PBE0-D3(BJ) gives gaseous InMe2(nPr) a dipole moment of 0.28 D, a HOMO energy of -6.61 eV, a computed HOMO-LUMO gap of 5.76 eV, a zero-point energy of 427.9 kJ/mol, a standard entropy at 298 K of 445 J/(mol K) and a harmonic wavenumber of the strongest infrared band of 733 cm-1.
HSE06-D3(BJ)//r2SCAN+rVV10 predicts that the reaction [C4H9S]* + MoCl5 → Cl* + [C4H9S]MoCl4 at a full inhibitor layer of butanethiol (bound by BuSH + OH* → C4H9S* + H2O; 3.1 per nm²) on amorphous Ta2O5 with 4.7×10¹⁴ OH/cm² (1.27 nm² cell) (remark: not checked against measurements; in the adsorbed product the ligand only bridges to the surface; one patch of a glass that a learned potential made; other bonds change too; the slab has a lower form) has a reaction energy (from the separated reactants to the adsorbed products) of -1.34 eV.
r2SCAN predicts that a freestanding [110]-oriented nanowire, 1.5 nm in diameter, of PtAl (P213) (84 atoms per repeat, as Al42Pt42) (remark: this method missed its lab check on elements' work functions; magnetic here, unlike the bulk, perhaps spuriously) has a work function of 4.60 eV.
rev-vdW-DF2 predicts that CF on clean Ir(111) (coverage 0.98 per nm², intact) (remark: the same calculation in r2SCAN+rVV10 missed its lab check) has an adsorption energy (negative if bound) of -5.33 eV.
r2SCAN predicts that ZrIr3B4 (P63/m) (r2SCAN structure) has a ballistic conductance per area (across the (0001) plane) of 0.539 ×10¹⁵ S/m², a ballistic conductance per area (across the (10-10) plane) of 0.302 ×10¹⁵ S/m², a ballistic conductance per area (across the (11-20) plane) of 0.302 ×10¹⁵ S/m² and a ballistic conductance per area (across the (10-11) plane) of 0.499 ×10¹⁵ S/m².
r2SCAN+rVV10 gives originally adsorbate-free Ge(100) with buckled dimer rows in p(2×2) order, with 1.6 H nm⁻² added by adsorption (1.28 nm² cell) a number of broken back bonds in the cell of 0.0.
ωB97M-V//ωB97X-D3(BJ) predicts that the reactant complex of the gas-phase reaction MoOCl4 + SiF(OSiH3)3 → MoOCl3F + SiCl(OSiH3)3 (singlet; second reactant: a molecular model of a fluoride; surface modeled: silica) (remark: not checked against measurements) has an enthalpy at 298 K relative to the separated reactants of -47.7 kJ/mol.
transition-state theory on optB88-vdW//r2SCAN+rVV10 predicts that the reaction Zr(NMe2)4 → C8H23N4Zr* + H* (by C-H scission; Zr(NMe2)4 = tetrakis(dimethylamido)zirconium) at a full inhibitor layer of butanethiol (bound by BuSH → C4H9S* + ½ H2; 6.1 per nm²) on clean copper (111) surface (1.48 nm² cell, gas at 10 Pa) (remark: not checked against measurements; a surface atom is drawn up, over an unknown barrier; from a constrained structure, not a true saddle; with estimated vibrations) has a Arrhenius activation energy of the reaction from the adsorbed state (250 °C) of 2.86 eV, a log10 of the rate constant of the reaction from the adsorbed state in s⁻¹ (250 °C) of -16.8 and a log10 of the reaction probability per collision (250 °C) of -30.3.
r2SCAN on r2SCAN+rVV10 geometries gives the reaction Si-O + H2O → Si-OH + H-O of one molecule with one Si-O bond in SiO2 (amorphous) (at one 1.62 Å bond picked as typical, with the attacked Si bonded to 4 O, and the leaving O to 2 Si at an angle of 128° to the bond) (remark: the same calculation in r2SCAN+rVV10 missed its lab check on reaction energies; a learned potential made the glass) a reaction energy (from the free gas and the empty glass, negative if favourable) of 0.75 eV.
r2SCAN gives an O atom (bonded to 2 In and 1 Zn; 2.76 Å from the defect) at an O vacancy holding one H (charge -1; as H on metal; the missing O was bonded to 2 In and 1 Zn; nearest metals In at 2.0 Å, In at 2.1 Å, Zn at 2.7 Å, Zn at 3.5 Å and In at 3.6 Å) in low-density non-crystalline InGaZnO4 (mass density 5.53 g/cm³) (remark: such values missed their lab check; a learned potential made the glass; it may ionize in a larger cell; metals trap two of the electrons, and in HSE06 such forms are almost never as stable as charge +1) a quadrupole coupling C_Q of ¹⁷O of 4.52 MHz and a field-gradient asymmetry η of 0.70.
r2SCAN predicts that W on Ga's site with added H near the interface of amorphous Al2O3 on amorphous InGaZnO4 (6.7 Å into the amorphous InGaZnO4 from interface 1) (remark: one site in one model; includes a wider rearrangement of the stack; not checked against measurements) has a binding energy (positive if bound) relative to a free H atom (Fermi level at the VBM of amorphous InGaZnO4) of 4.47 eV, a binding energy (positive if bound) relative to a free H atom (Fermi level at mid-gap of amorphous InGaZnO4) of 3.72 eV and a binding energy (positive if bound) relative to a free H atom (Fermi level at the CBM of amorphous InGaZnO4) of 2.96 eV.
transition-state theory on rev-vdW-DF2//r2SCAN+rVV10 predicts that the reaction TiCl4 → TiCl3* + Cl* at a full inhibitor layer of acetylacetone (enol) (bound by Hacac → C5H7O2* + ½ H2; 2.5 per nm²), less one molecule per cell, on clean ruthenium (0001) surface (1.57 nm² cell, gas at 10 Pa) (remark: not checked against measurements; from a constrained structure, not a true saddle; other bonds change too; with estimated vibrations) has a log10 of the reverse rate constant in s⁻¹ (250 °C) of 12.3 and a log10 of the reaction probability per collision (250 °C) of -0.4.
r2SCAN+rVV10 gives the reaction Hf(NEtMe)4 → HfC12H32N4(H)* (in which the surface's O-H bond parts, with what it took from the surface in brackets; Hf(NEtMe)4 = tetrakis(ethylmethylamido)hafnium) at a full inhibitor layer of trimethoxy(propyl)silane (bound by Si(nPr)(OMe)3 + H* → SiC5H13O2* + CH4O; 2.5 per nm²) on amorphous HfO2 with 6.7 OH per nm² (1.19 nm² cell) (remark: not checked against measurements; an unconfirmed saddle; one patch of a glass that a learned potential made) a transition-state energy (relative to the separated reactants) of 1.25 eV, an activation barrier (from the adsorbed state) of 2.00 eV and a shift of the transition-state energy by the inhibitor (inhibited less uninhibited surface, each at its best site) of 2.87 eV.
PBEsol predicts that bismuth at the coincidence interface joining Cu(111) to bcc Ta(110) (one solute atom per 0.78 nm², matched at 14:10 surface cells, rotated by 10.2°, Ta strained by 3.1% and -2.7%) (remark: the same calculation in r2SCAN missed its lab check; an idealized interface, with no sites tried inside the Ta; the conductor would break within itself first) has a Rice-Wang change in the work of separation per solute atom (negative if embrittling) (solute on the Cu fracture surface) of -1.99 eV.
HSE06 on r2SCAN+rVV10 geometries predicts that the 180° domain wall on (010) in polar orthorhombic (Pca21) Hf0.5Zr0.5O2 (with the tetragonal pattern reversed and the polar layers shifted by half a cell, cations ordered in planes that alternate along c, at +1% biaxial strain across the polar axis) (remark: not checked against measurements) has a computed band gap (of a single domain, on the supercell's k-mesh) of 5.60 eV, a computed band gap (with the walls, on the supercell's k-mesh) of 5.10 eV, a valence band edge relative to a single domain's of 0.35 eV and a conduction band edge relative to a single domain's of -0.15 eV.
optB88-vdW//r2SCAN+rVV10 predicts that the reaction [S]* + Mo(CO)6 → [S]Mo(CO)5* + CO at a full inhibitor layer of benzenethiol (bound by PhSH → C6H5* + S* + ½ H2; 2.0 per nm²) on bare Mo(110) (1.54 nm² cell) (remark: not checked against measurements) has a reaction energy (from the separated reactants to the adsorbed products) of -1.25 eV and a reaction energy (from the separated reactants to the separated products) of 0.04 eV.
rev-vdW-DF2//r2SCAN+rVV10 gives atomic Br adsorbed on hydroxylated anatase TiO2(001), with 4.7 terminal OH per nm² (coverage 0.78 per nm²) (remark: not checked against measurements; the real surface's reconstruction is left out) an adsorption energy (negative if bound) of -0.58 eV and an adsorption energy (against half a free Br2 molecule) of 0.66 eV.
rev-vdW-DF2//r2SCAN+rVV10 gives the reaction GaH(g) + NH2* → NH(GaH2)* (insertion in a surface bond) at a surface Ga atom on otherwise H-terminated GaN(0001) (H on three top atoms in four, a neighbouring Ga bears H, 1.05 nm² cell) (remark: not checked against measurements; the surface rearranged as it relaxed) an activation barrier (from the adsorbed state) of 2.56 eV, a transition-state energy (relative to the separated reactants) of -0.08 eV and a reverse barrier of 1.64 eV.
PBEsol predicts that the band of the C-H stretch of CH3 bonded to N (the highest in wavenumber of 3 such; 3 modes per cell) at the reacting site after the step N-H* + Hf(NMe2)4 → N-Hf(NMe2)3* + HNMe2 on β-phase Si3N4 (0001) surface with areal densities of 6.0 NH2/nm² and 6.0 NH/nm² (1.5 nm² cell) (remark: such values missed their lab check in r2SCAN+rVV10; the product may have lower forms) has a harmonic wavenumber (intensity-weighted mean) of 3007 cm-1.
CCSD(T)//ωB97X-D3(BJ) gives the gas-phase dissociation GeH3(OMe) → GeH2(OMe) + H (remark: not checked against measurements) a bond dissociation energy at 0 K of 3.56 eV.
rev-vdW-DF2 predicts that the SnSe2/In2S3 heterobilayer with polar α-In2Se3-type In2S3 (1×1 on 1×1 cells, the polar layer strained to fit, the polar layer's dipole away from SnSe2, which lies on its sixfold side) (remark: not checked against measurements) has an interlayer binding energy of 17.69 meV/Å², an interlayer spacing between the facing atomic planes of 2.900 Å and an electrostatic potential step (vacuum above minus below) of -1.352 V.
RPBE//rev-vdW-DF2 predicts that CH3O* → HCHO* + H* on Rh(211) has an activation barrier from the adsorbed reactant of 0.74 eV.
HSE06-D3(BJ)//r2SCAN+rVV10 predicts that the reaction Mo(MeCp)(CO)2(NO) → Mo(CO)2(NO)* + MeCp* (Mo(MeCp)(CO)2(NO) = dicarbonyl(methylcyclopentadienyl)(nitrosyl)molybdenum) on Cu2O(100) with a bridging OH density of 5.6 nm⁻², as a model of the native oxide on Cu (1.43 nm² cell) (remark: r2SCAN+rVV10 missed its lab check on barriers) has an activation barrier (from the adsorbed state) of 1.89 eV and a transition-state energy (relative to the separated reactants) of 0.86 eV.
TASK on r2SCAN+rVV10 geometries gives an MFM capacitor at 0 V (ferroelectric: tetragonal P4mm PbTiO3 (001), both electrodes: Pt (001)) (17 cation planes thick, ending in TiO2, at -1% biaxial strain, fcc Pt strained to fit the film, abrupt single-domain model) (remark: not checked against measurements) an out-of-plane electric field in the film (negative if it opposes the polarization) of -0.3 MV/cm.
optB88-vdW//rev-vdW-DF2 gives the reaction of adsorbed NiCl2 with adsorbed H to give adsorbed NiCl and adsorbed HCl on Ni-terminated δ-Ni2Si(100), indexed with b < a < c (remark: the same calculation in rev-vdW-DF2 missed its lab check; the saddle has no imaginary mode on a rigid slab) an activation barrier from the separately adsorbed reactants of 1.16 eV.
DD-r2SCAN predicts that an As interstitial defect in elemental silicon (Si) (net spin 1 μB at charge 0 and 0 μB at charge -1) (remark: other motions may carry the capture; one vibration describes it poorly; such barriers missed their lab check, and real ones can be far lower) has a Marcus capture barrier (electron capture at charge 0) of 0.14 eV and a Marcus capture barrier (hole capture at charge -1) of 0.85 eV.
PBE0-D3(BJ)/SMD//B3LYP-D4 with 12 explicit outer waters predicts that the aqueous half-reaction [CuI(H2O)4]⁺ + e⁻ ⇌ [CuI(H2O)3] + H2O (remark: the method's mean absolute error on like measurements is 0.19 V) has a standard reduction potential vs SHE of 0.54 V.
ωB97M-V//ωB97X-D3(BJ) gives gaseous AlMe(SiCl3) (name: methyl(trichlorosilyl)aluminium) (remark: not checked against measurements) an adiabatic ionization energy of 6.54 eV.
r2SCAN predicts that C-site Si in Ti2AlC (P63/mmc) has a Bader charge of Si of -1.47 e, a magnetic moment of Si of 0.0 μB, a relaxation volume of 14.9 Å³ and a shortest Si-Ti distance of 2.31 Å.
ωB97M-V//ωB97X-D3(BJ) predicts that the gas-phase dissociative ionization e⁻ + triazole → C2H2N3 (SMILES C1=NC=N[N]1) + H⁺ + 2 e⁻ (parent molecule: 1,2,4-triazole) has a thermochemical threshold energy at 0 K of 18.09 eV.
DD-PBE0 predicts that H interstitial in amorphous Ga-Zn-O (Ga:Zn = 2:1) (168-atom sample no. 2) (remark: a learned potential made the glass; the activation energy is too high, to judge by measurements) has a long-range migration barrier from the deepest site (charge +1) of 1.20 eV.
ωB97X-D3(BJ) gives gaseous SiBr3OCHO a dipole moment of 1.56 D.